{"formula": "monoclinic FeAsO4", "sg": "P21/c", "case": "(010) surface, 12.2 Å film", "xc": "r²SCAN", "remark": "not the ground state", "net magnetic moment μ [μB/atom]": 0.83}